According to DFT (r2SCAN), Ba3Y2S6 (space group I4/mmm) (remark: without LO-TO splitting) has an ω_max(Γ) of 371 cm-1.
At the hybrid DFT (HSE06) level, Cu2PtHf (space group P4/mmm) (remark: without LO-TO splitting) shows an ω_max(Γ) of 176 cm-1.